When Pb_Se^{×} (site 2 of 5) in Pb2Sn4Se5Te (P3m1) (36-atom cell, from the pure elements) is calculated with r2SCAN-L (remark: doubtful: it includes the strain energy of another functional's geometry), the formation enthalpy is 2.49 eV. When Ag_i^{×} in Ag3TaSSe3 (R3m) (32-atom cell, from the pure elements) is calculated with LDA (remark: doubtful: it includes the strain energy of another functional's geometry), the formation enthalpy is 1.37 eV. We ran r2SCAN on a neutral K-on-Rb antisite defect in RbKCd2As2 (P-3m1) (24-atom supercell, elemental reference states) and found that its formation enthalpy is 0.01 eV. We ran HSE06 on a neutral Ga vacancy (site 1 of 4) in Ga2AlPAs2 (P3m1) (48-atom cell, from the pure elements) (remark: doubtful: it includes the strain energy of another functional's geometry) and found that its formation enthalpy is 4.32 eV.